DFT results

H$_{i}$ in zinc blende BP [F$\bar{4}$3m] (charge -1) was studied in r2SCAN, where its d(H–P) for the 4 closest P atoms equals 1.92 Å, its H–P stretching force constant for the 4 nearest P neighbors equals -1.2 eV/Å², its d(H–B) for the 6 closest B atoms equals 2.29 Å and its H–B stretching force constant for the 6 nearest B neighbors equals 1.6 eV/Å².